r²SCAN+rVV10 gives Pca2₁ ZrO2 with 6.25% La on cation sites and 3.12% H on anion sites (zero stress, single Zr30La2O62H2 SQS, single domain, axis 1 ∥ long axis, axis 3 ∥ P (fluorite reference)) (remark: not checked against measurements) an elastic constant C44 of 85 GPa, an elastic constant C55 of 81 GPa and an elastic constant C66 of 113 GPa.
HSE06 gives Hf0.5Zr0.5O2 (polar orthorhombic, Pca2_1) co-doped with La on 12.5% and Ce on 6.25% of cation sites, with charge-compensating vacancies on 3.12% of the O sublattice (zero stress, single Hf13Zr13La4Ce2O62 SQS, single domain, axis 1 ∥ long axis, axis 3 ∥ P (fluorite reference)) (remark: not checked against measurements; the polar phase is strongly distorted) an elastic constant C44 of 73 GPa, an elastic constant C55 of 60 GPa and an elastic constant C66 of 82 GPa.
LDA predicts that Hf0.5Zr0.5O2:Ba (Pca2₁, 3.12% cation-site substitution, 1.56% of O sites vacant for charge balance) ((111) film, +3% biaxial strain, Zr16Hf15BaO63 SQS cell, single domain, axis 1 = long axis, axis 3 ∥ P (fluorite reference)) (remark: not checked against measurements) has an elastic constant C44 of 75 GPa, an elastic constant C55 of 57 GPa and an elastic constant C66 of 92 GPa.
LDA gives ZrO2 (polar orthorhombic, Pca2_1) co-doped with La on 12.5% and Si on 6.25% of cation sites, with charge-compensating vacancies on 3.12% of the O sublattice (zero stress, single Zr26La4Si2O62 SQS, single domain, axis 1 ∥ long axis, axis 3 ∥ P (fluorite reference)) (remark: not checked against measurements; the polar phase is strongly distorted) an elastic constant C44 of 60 GPa, an elastic constant C55 of 49 GPa and an elastic constant C66 of 75 GPa.
r²SCAN predicts that polar orthorhombic (Pca21) ZrO2 with uncompensated vacancies on 3.12% of the O sites (stress-free, Zr32O62 cell, single domain, axis 1 the long one and 3 along the polarization as counted from fluorite) (remark: not checked against measurements) has an elastic constant C44 of 85 GPa, an elastic constant C55 of 84 GPa and an elastic constant C66 of 122 GPa.
PBEsol gives HfO2:Ba (Pca2₁, 9.38% cation-site substitution, 4.69% of O sites vacant for charge balance) (zero stress, single Hf29Ba3O61 SQS, single domain, axis 1 ∥ long axis, axis 3 ∥ P (fluorite reference)) (remark: not checked against measurements; a more distorted form of the stress-free polar phase is lower) an elastic constant C44 of 75 GPa, an elastic constant C55 of 69 GPa and an elastic constant C66 of 95 GPa.
PBEsol predicts that polar orthorhombic (Pca21) HfO2 with La on 12.5% of the cation sites and compensating vacancies on 3.12% of the O sites ((001) film at 0% biaxial strain, one quasi-random Hf28La4O62 cell, single domain, axis 1 the long one and 3 along the polarization as counted from fluorite) (remark: not checked against measurements) has an elastic constant C44 of 73 GPa, an elastic constant C55 of 61 GPa and an elastic constant C66 of 80 GPa.
PBEsol predicts that polar orthorhombic (Pca21) ZrO2 with La on 12.5% of the cation sites and compensating vacancies on 3.12% of the O sites ((001) film at +2% biaxial strain, one quasi-random Zr28La4O62 cell, single domain, axis 1 the long one and 3 along the polarization as counted from fluorite) (remark: not checked against measurements; the polar phase is strongly distorted) has an elastic constant C44 of 55 GPa, an elastic constant C55 of 33 GPa and an elastic constant C66 of 55 GPa.
r²SCAN gives ZrO2:Sc (Pca2₁, 6.25% cation-site substitution, 1.56% of O sites vacant for charge balance) ((001) film, +2% biaxial strain, Zr30Sc2O63 SQS cell, single domain, axis 1 = long axis, axis 3 ∥ P (fluorite reference)) (remark: not checked against measurements) an elastic constant C44 of 74 GPa, an elastic constant C55 of 54 GPa and an elastic constant C66 of 86 GPa.
r²SCAN gives polar o-ZrO2 co-doped on the cation sublattice with In (6.25%) and Ta (6.25%) (zero stress, single Zr28In2Ta2O64 SQS, single domain, axis 1 ∥ long axis, axis 3 ∥ P (fluorite reference)) (remark: not checked against measurements) an elastic constant C44 of 84 GPa, an elastic constant C55 of 79 GPa and an elastic constant C66 of 116 GPa.
r²SCAN predicts that polar orthorhombic (Pca21) HfO2 with Sc on 6.25% of the cation sites and F on 3.12% of the anion sites (stress-free, one quasi-random Hf30Sc2O62F2 cell, single domain, axis 1 the long one and 3 along the polarization as counted from fluorite) (remark: not checked against measurements) has an elastic constant C44 of 94 GPa, an elastic constant C55 of 91 GPa and an elastic constant C66 of 131 GPa.
r²SCAN predicts that Hf0.5Zr0.5O2:Er (Pca2₁, 6.25% cation-site substitution, 1.56% of O sites vacant for charge balance) ((001) film, -2% biaxial strain, Hf15Zr15Er2O63 SQS cell, single domain, axis 1 = long axis, axis 3 ∥ P (fluorite reference)) (remark: not checked against measurements) has an elastic constant C44 of 89 GPa, an elastic constant C55 of 88 GPa and an elastic constant C66 of 132 GPa.
PBEsol gives polar o-ZrO2 co-doped on the cation sublattice with In (12.5%) and Nb (12.5%) (zero stress, single Zr24In4Nb4O64 SQS, single domain, axis 1 ∥ long axis, axis 3 ∥ P (fluorite reference)) (remark: not checked against measurements) an elastic constant C44 of 76 GPa, an elastic constant C55 of 73 GPa and an elastic constant C66 of 108 GPa.
r²SCAN+rVV10 predicts that polar orthorhombic (Pca21) ZrO2 with Ce on 6.25% of the cation sites ((001) film at -1% biaxial strain, one quasi-random Zr30Ce2O64 cell, single domain, axis 1 the long one and 3 along the polarization as counted from fluorite) (remark: not checked against measurements) has an elastic constant C44 of 87 GPa, an elastic constant C55 of 90 GPa and an elastic constant C66 of 129 GPa.
r²SCAN+rVV10 gives polar orthorhombic (Pca21) ZrO2 with Ti on 12.5% of the cation sites ((111) film at +2% biaxial strain, one quasi-random Zr28Ti4O64 cell, single domain, axis 1 the long one and 3 along the polarization as counted from fluorite) (remark: not checked against measurements; the polar phase is strongly distorted) an elastic constant C44 of 73 GPa, an elastic constant C55 of 28 GPa and an elastic constant C66 of 82 GPa.
r²SCAN+rVV10 gives polar orthorhombic (Pca21) Hf0.5Zr0.5O2 with Ca on 6.25% of the cation sites and compensating vacancies on 3.12% of the O sites ((001) film at 0% biaxial strain, one quasi-random Hf15Zr15Ca2O62 cell, single domain, axis 1 the long one and 3 along the polarization as counted from fluorite) (remark: not checked against measurements) an elastic constant C44 of 84 GPa, an elastic constant C55 of 77 GPa and an elastic constant C66 of 108 GPa.
HSE06 gives HfO2 (polar orthorhombic, Pca2_1) co-doped with Y on 6.25% and Si on 3.12% of cation sites, with charge-compensating vacancies on 1.56% of the O sublattice (zero stress, single Hf29Y2SiO63 SQS, single domain, axis 1 ∥ long axis, axis 3 ∥ P (fluorite reference)) (remark: not checked against measurements) an elastic constant C44 of 83 GPa, an elastic constant C55 of 72 GPa and an elastic constant C66 of 112 GPa.
r²SCAN gives HfO2:Sr (Pca2₁, 3.12% cation-site substitution, 1.56% of O sites vacant for charge balance) ((001) film, +1% biaxial strain, Hf31SrO63 SQS cell, single domain, axis 1 = long axis, axis 3 ∥ P (fluorite reference)) (remark: not checked against measurements) an elastic constant C44 of 89 GPa, an elastic constant C55 of 74 GPa and an elastic constant C66 of 112 GPa.
PBEsol predicts that polar orthorhombic (Pca21) HfO2 with Zr on 50% of the cation sites, with the dopants filling adjacent cation planes in turn, normal to the polar phase's c axis (stress-free, Hf16Zr16O64 cell, single domain, axis 1 the long one and 3 along the polarization as counted from fluorite) (remark: not checked against measurements) has an elastic constant C44 of 87 GPa, an elastic constant C55 of 89 GPa and an elastic constant C66 of 128 GPa.
LDA predicts that polar orthorhombic (Pca21) ZrO2 with Ti on 6.25% of the cation sites ((111) film, -3% biaxial strain, Zr30Ti2O64 SQS cell, single domain, axis 1 = long axis, axis 3 ∥ P (fluorite reference)) (remark: not checked against measurements) has an elastic constant C44 of 88 GPa, an elastic constant C55 of 104 GPa and an elastic constant C66 of 142 GPa.
LDA gives Pca2₁ ZrO2 with 12.5% Ga on cation sites and 6.25% F on anion sites (zero stress, single Zr28Ga4O60F4 SQS, single domain, axis 1 ∥ long axis, axis 3 ∥ P (fluorite reference)) (remark: not checked against measurements) an elastic constant C44 of 73 GPa, an elastic constant C55 of 48 GPa and an elastic constant C66 of 93 GPa.
PBEsol gives polar o-HfO2 co-doped on the cation sublattice with La (6.25%) and Ta (6.25%) (zero stress, single Hf28La2Ta2O64 SQS, single domain, axis 1 ∥ long axis, axis 3 ∥ P (fluorite reference)) (remark: not checked against measurements) an elastic constant C44 of 86 GPa, an elastic constant C55 of 83 GPa and an elastic constant C66 of 122 GPa.
r²SCAN+rVV10 predicts that Hf0.5Zr0.5O2:Mg (Pca2₁, 3.12% cation-site substitution, 1.56% of O sites vacant for charge balance) ((001) film, +3% biaxial strain, Zr16Hf15MgO63 SQS cell, single domain, axis 1 = long axis, axis 3 ∥ P (fluorite reference)) (remark: not checked against measurements) has an elastic constant C44 of 76 GPa, an elastic constant C55 of 48 GPa and an elastic constant C66 of 85 GPa.
r²SCAN gives orthorhombic (oIII, Pca2_1) ZrO2 with 1.56% of its oxygen sites left vacant without charge compensation (Zr32O63 supercell, 0% biaxial strain in the (001) film plane, monodomain, long axis in direction 1 and fluorite-referenced polarization in direction 3) (remark: not checked against measurements) an elastic constant C44 of 86 GPa, an elastic constant C55 of 84 GPa and an elastic constant C66 of 122 GPa.
r²SCAN+rVV10 gives Hf0.5Zr0.5O2:Ho (Pca2₁, 6.25% cation-site substitution, 1.56% of O sites vacant for charge balance) (zero stress, single Hf15Zr15Ho2O63 SQS, single domain, axis 1 ∥ long axis, axis 3 ∥ P (fluorite reference)) (remark: not checked against measurements) an elastic constant C44 of 87 GPa, an elastic constant C55 of 83 GPa and an elastic constant C66 of 119 GPa.
PBEsol gives polar orthorhombic (Pca21) Hf0.5Zr0.5O2 with Gd on 6.25% of the cation sites and compensating vacancies on 1.56% of the O sites ((111) film at 0% biaxial strain, one quasi-random Hf15Zr15Gd2O63 cell, single domain, axis 1 the long one and 3 along the polarization as counted from fluorite) (remark: not checked against measurements) an elastic constant C44 of 80 GPa, an elastic constant C55 of 76 GPa and an elastic constant C66 of 111 GPa.
LDA predicts that ZrO2:Y (Pca2₁, 6.25% cation-site substitution, 1.56% of O sites vacant for charge balance) ((111) film, 0% biaxial strain, Zr30Y2O63 SQS cell, single domain, axis 1 = long axis, axis 3 ∥ P (fluorite reference)) (remark: not checked against measurements) has an elastic constant C44 of 80 GPa, an elastic constant C55 of 80 GPa and an elastic constant C66 of 114 GPa.
PBEsol predicts that polar orthorhombic (Pca21) ZrO2 with Sn on 25% of the cation sites (zero stress, single Zr24Sn8O64 SQS, single domain, axis 1 ∥ long axis, axis 3 ∥ P (fluorite reference)) (remark: not checked against measurements) has an elastic constant C44 of 76 GPa, an elastic constant C55 of 49 GPa and an elastic constant C66 of 100 GPa.
LDA predicts that Hf0.5Zr0.5O2:Al (Pca2₁, 6.25% cation-site substitution, 1.56% of O sites vacant for charge balance) ((111) film, -1% biaxial strain, Hf15Zr15Al2O63 SQS cell, single domain, axis 1 = long axis, axis 3 ∥ P (fluorite reference)) (remark: not checked against measurements) has an elastic constant C44 of 77 GPa, an elastic constant C55 of 64 GPa and an elastic constant C66 of 109 GPa.
r²SCAN+rVV10 gives polar orthorhombic (Pca21) Hf0.5Zr0.5O2 ((001) film at -3% biaxial strain, one quasi-random Hf16Zr16O64 cell, single domain, axis 1 the long one and 3 along the polarization as counted from fluorite) (remark: not checked against measurements) an elastic constant C44 of 99 GPa, an elastic constant C55 of 113 GPa and an elastic constant C66 of 163 GPa.
HSE06 predicts that ZrO2:Tb (Pca2₁, 6.25% cation-site substitution, 1.56% of O sites vacant for charge balance) (zero stress, single Zr30Tb2O63 SQS, single domain, axis 1 ∥ long axis, axis 3 ∥ P (fluorite reference)) (remark: not checked against measurements) has an elastic constant C44 of 78 GPa, an elastic constant C55 of 71 GPa and an elastic constant C66 of 107 GPa.
PBEsol predicts that ZrO2:Sr (Pca2₁, 3.12% cation-site substitution, 1.56% of O sites vacant for charge balance) ((001) film, +2% biaxial strain, Zr31SrO63 SQS cell, single domain, axis 1 = long axis, axis 3 ∥ P (fluorite reference)) (remark: not checked against measurements) has an elastic constant C44 of 73 GPa, an elastic constant C55 of 58 GPa and an elastic constant C66 of 87 GPa.